First-principles data

* amorphous InGaZnO4 of low density (4.75 g/cm³), Ga atom (bonded to 4 O; 4.00 Å from the defect) at an O vacancy (charge +2; the missing O was bonded to 1 In, 1 Ga and 2 Zn; nearest metals Zn at 2.0 Å, Ga at 2.1 Å, Zn at 2.1 Å, In at 2.9 Å and Zn at 3.1 Å): LAK on r2SCAN geometries (remark: such values missed their lab check; a learned potential made the glass) ⁷¹Ga quadrupolar coupling constant C_Q -14.5 MHz